Simulation summary

Formula & Space group & Case & Method & Remark & CBM depth below vacuum [eV] & experiment \\
\hline
anatase titanium(IV) oxide(1 1 0) slab & - & 5.4 Å thick film & PBE+U & - & 4.03 & TiO2 (anatase, I41/amd): electron affinity 4.1 eV (conduction band minimum relative to vacuum) \\
germanous oxide & P4/nmm & nanosheet, 1-layer & HSE06@PBE & - & 3.02 & - \\
MgHg2Zn3O6 & C2 & (100) surface, 5.1 Å film & PBE & - & 4.13 & - \\
chalcopyrite CuBS₂(1 1 0) slab & - & 7.0 Å thick film & HSE06 & - & 3.62 & - \\
HfSi₄C₅(1 0 0) slab & I-4 & 3.5 Å thick film & r²SCANh & doubtful: the step to a band edge, which was taken from another method's bands, may not hold here & 4.32 & - \\
bismuth disulfide(0 0 1) slab & C2/m & 13.2 Å thick film & LDA & - & 4.00 & - \\
Si₂GeN₄(0 1 0) slab & P2₁/m & 7.4 Å thick film & PBE & - & 4.73 & - \\
wurtzite copper monochloride(10-10) slab & P6₃mc & 6.6 Å thick film & vdW-DF & - & 3.92 & - \\
moganite (SiO2) & C2/c & (001) surface, 13.7 Å film & PBEsol & - & 4.78 & SiO2 (phase not stated): electron affinity 0.9 eV \\
GaAlN2 & Pmn21 & (100) surface, 7.9 Å film & PBE & - & 3.60 & - \\
wurtzite gallium monophosphide(10-10) slab & P6₃mc & 13.4 Å thick film & PBE & - & 3.85 & GaP (zincblende, F-43m): electron affinity 3.8 eV (298 K) \\
Sb₂SSeTe & - & nanosheet & MS2 & doubtful & 4.39 & - \\
diarsenic triselenide & R-3m & nanosheet, 1-layer & PBE+D3(BJ) & - & 4.54 & - \\
tetragonal lanthanum oxide chloride(1 0 0) slab & P4/nmm & 6.1 Å thick film & PBEsol & - & 1.48 & - \\
LiSi2N3 & Cmc21 & (110) surface, 13.7 Å film & LDA & - & 2.22 & - \\
γ-CuBr & F-43m & (110) surface, 8.1 Å film & PBEsol+D3(BJ) & - & 3.76 & - \\